Calculated properties

formula, symmetry, functional, remark, average electron effective mass [m0]
PbGe4Se3Te2, R3m, DFT (PBEsol), -, 0.25
V3O2F4, Pmn21, DFT (PBE), doubtful: the gap is so narrow that the bands may be inverted, 2.91